At the CCSD(T)//ωB97X-D3(BJ) level, F atom elimination from TiF₃(NH₃) upon gas-phase electron capture to leave the TiF₂(NH₃)⁻ anion (remark: not checked against measurements) shows a thermodynamic threshold energy at 0 K of 5.91 eV.